Within DFT-PBE, Hf₂ZrCN₂ (No. 44) is found to have a D(E) averaged from about 0.2 eV below to about 0.2 eV above E_F of 0.268 states/eV per atom. NbWS₄ (No. 8) was studied in vdW-DF-cx, where its D(E) averaged from about 0.2 eV below to about 0.2 eV above E_F equals 0.459 states/eV per atom. L12 Fe₃Pt (111) (No. 221) (d_slab = 4.2 Å) was studied in DFT-PBEsol, where its D(E) averaged from about 0.2 eV below to about 0.2 eV above E_F equals 1.272 states/eV per atom and its largest local spin magnetic moment μ_spin equals 2.773 μB. Within DFT-PBE, technetium (No. 225) is found to have a D(E) averaged from about 0.2 eV below to about 0.2 eV above E_F of 1.122 states/eV per atom and a mean Fermi velocity ⟨v_F⟩ of 6.710 10⁵ m/s. Mo₃Se₄ (No. 166) was studied in DFT (LDA), where its D(E) averaged from about 0.2 eV below to about 0.2 eV above E_F equals 0.589 states/eV per atom. The (11-20) surface of SnSi4C3Ge2 (P3m1) (6.9 Å film) was studied in PBE+D3(BJ) (remark: doubtful), where its D(E) averaged from about 0.2 eV below to about 0.2 eV above E_F equals 0.156 states/eV per atom. Within DFT-PBE, W₅Mo₂ (001) (No. 12) (d_slab = 10.5 Å) is found to have a D(E) averaged from about 0.2 eV below to about 0.2 eV above E_F of 0.799 states/eV per atom. Al₂Ni (11-20) (No. 164) (d_slab = 9.7 Å) was studied in WC (remark: doubtful: the k-mesh, or the interpolation on it, may be too coarse), where its D(E) averaged from about 0.2 eV below to about 0.2 eV above E_F equals 0.559 states/eV per atom. ordered Hf₀.₅Ti₀.₅Si (010) (No. 11) (d_slab = 5.5 Å) was studied in DFT-PBEsol, where its D(E) averaged from about 0.2 eV below to about 0.2 eV above E_F equals 0.523 states/eV per atom. A two-dimensional (2D) nanosheet of TaSnS₂Se₂ (No. 6) (2-layer stack) was studied in optB86b-vdW, where its D(E) averaged from about 0.2 eV below to about 0.2 eV above E_F equals 0.409 states/eV per atom. ordered Hf₀.₅Ti₀.₅Si₂ (110) (No. 22) (d_slab = 8.5 Å) was studied in DFT-PBE, where its D(E) averaged from about 0.2 eV below to about 0.2 eV above E_F equals 0.611 states/eV per atom. Within LDA (VWN), TaNi₃ (001) (No. 59) (d_slab = 13.5 Å) is found to have a D(E) averaged from about 0.2 eV below to about 0.2 eV above E_F of 0.598 states/eV per atom.